First-principles data

[PET-MAD-S 1.6 (machine-learned potential)] Ga2PAs [Cm]: E_f = -0.5 eV per atom
[PET-OMat-S (machine-learned potential)] SnGeSi2P4 [I-4]: E_f = 0.1 eV per atom